DFT results

## orthorhombic GdPt2Be in Pnma, No. 62
r2SCAN results
formation energy: -1.01 eV/atom

## rhombohedral Rb3LaBr6 in R-3, No. 148
r²SCAN0 results
formation energy: -2.21 eV/atom